Calculations on a substrate-free HfO2 film 5 cation layers thick, cut parallel to the (101) plane of the tetragonal P42/nmc crystal (lattice allowed to relax in the film plane, areas evaluated as cut, nothing adsorbed, axes of the 3.6 × 3.6 × 5.2 Å cell) with LDA on r2SCAN+rVV10 geometries (remark: not checked against measurements; the film left that phase as it relaxed, and what it became depends on the search) yield a surface excess energy per unit area relative to the parent crystal, averaged over both sides of 0.996 J/m², an energy with respect to the bulk monoclinic (P21/c) phase of 392.5 meV per cation and an absolute difference in E_vac between the top and bottom surfaces of 0.01 eV.

With r2SCAN+rVV10, we obtain for a free-standing (001) film of 6 cation layers cut from polar orthorhombic (Pca21) Hf0.5Zr0.5O2 (polar axis c, Hf and Zr in alternate planes, 1×2 cell, with 1 × (F⁻ added on the positive face and O replaced by F on the negative face) per 53 Å² cell) (remark: not checked against measurements; includes the effect of the field from its faces' net charge) an area-normalized excess energy ΔE/2A (average of both faces, relative to the crystal and free HF and H2O at 0 K) of 1.712 J/m² and a total energy referenced to the monoclinic (P21/c) bulk crystal and isolated HF and H2O at T = 0 K of 510.2 meV per cation.

With LDA on r2SCAN+rVV10 geometries, we obtain for an isolated slab with 4 metal-atom layers built from bulk ferroelectric Pca21 ZrO2 in the (111) orientation (polar axis along c, clean surfaces) (remark: not checked against measurements; includes the effect of the field from its faces' net charge) a surface excess energy per unit area relative to the parent crystal, averaged over both sides of 1.504 J/m² and an energy with respect to the bulk monoclinic (P21/c) phase of 576.9 meV per cation.